Computed values

With PBEsol, we obtain for RbPbCl3 in R-3, no. 148 (+1.6% (11-20) biaxial strain, out-of-plane dimension fixed) a calculated E_gap of 3.6 eV.
With HSE06, we obtain for TiGeO4 in I-4m2, no. 119 a calculated minimum direct energy gap of 4.342 eV, a shear modulus (VRH average) of 78.60 GPa, a modulus of elasticity (Hill average) of 209.8 GPa, a second-order elastic constant C11 of 372.4 GPa, a second-order elastic constant C12 of 128.5 GPa and a second-order elastic constant C13 of 158.7 GPa.